First-principles data

LaPd$_2$Sb [R$\bar{3}$m, #166] / DFT-r2SCAN / Pd–Sb nearest-neighbor distance: 2.75 Å / La–Pd nearest-neighbor distance: 3.01 Å
Mg$_3$Ru$_2$IrSn$_3$ [P$\bar{6}$2m, #189] / DFT-r2SCAN / Mg–Ir nearest-neighbor distance: 2.62 Å / Mg–Ru nearest-neighbor distance: 2.73 Å / Ir–Sn nearest-neighbor distance: 2.83 Å
Cs$_4$Pr$_3$DyS$_8$ [R$\bar{3}$m, #166] / r2SCAN+rVV10 / Dy–S nearest-neighbor distance: 2.79 Å / Pr–S nearest-neighbor distance: 2.87 Å / Cs–S nearest-neighbor distance: 3.47 Å
Na$_2$Sc$_2$RhO$_6$ [C2/m, #12] / DFT-r2SCAN / Rh–O nearest-neighbor distance: 2.02 Å / Sc–O nearest-neighbor distance: 2.09 Å / Na–O nearest-neighbor distance: 2.38 Å